{"formula": "IrPtSi2", "sg": "Pmc21", "xc": "HSE06", "compression modulus [GPa]": 222}
{"formula": "Cu2Cr3NbS8", "sg": "R-3m", "xc": "r2SCAN", "compression modulus [GPa]": 97}
{"formula": "BaZnGa2", "sg": "Cmcm", "xc": "PET-OMAD-S (machine-learned potential)", "compression modulus [GPa]": 42}
{"formula": "Cu5PtNi2", "sg": "I4/mmm", "xc": "r2SCAN", "compression modulus [GPa]": 192}
{"formula": "TaIr3Ga2", "sg": "P4/mmm", "case": "at 5 GPa", "xc": "HSE06", "compression modulus [GPa]": 298}
{"formula": "ordered HgS0.25Te0.75", "sg": "P3m1", "xc": "PBEsol", "compression modulus [GPa]": 44}
{"formula": "K2NiCoH6", "sg": "P-3m1", "xc": "r2SCAN", "compression modulus [GPa]": 34}
{"formula": "NiIr2Cu3", "sg": "Pmmm", "xc": "PBEsol", "compression modulus [GPa]": 237}
{"formula": "SrRuFeO6", "sg": "P-31c", "xc": "PBEsol", "remark": "doubtful", "compression modulus [GPa]": 107}
{"formula": "Pb4S3", "sg": "R-3m", "xc": "PBEsol", "compression modulus [GPa]": 49}
{"formula": "Pt2SnSi2", "sg": "P63/mmc", "xc": "MACE-MPA-0 (machine-learned potential)", "compression modulus [GPa]": 146}
{"formula": "SrPdP", "sg": "P63/mmc", "xc": "MACE-MPA-0 (machine-learned potential)", "compression modulus [GPa]": 75}
{"formula": "Cs2PtIClBr2", "sg": "Pm", "xc": "PBEsol", "compression modulus [GPa]": 9}
{"formula": "Pb3F4Br2", "sg": "P-3m1", "xc": "LDA", "compression modulus [GPa]": 47}
{"formula": "MgHg5Se2Te4", "sg": "P3m1", "xc": "PBEsol", "compression modulus [GPa]": 43}
{"formula": "La2Sb4O8BrCl", "sg": "I4/mmm", "xc": "PBEsol", "compression modulus [GPa]": 76}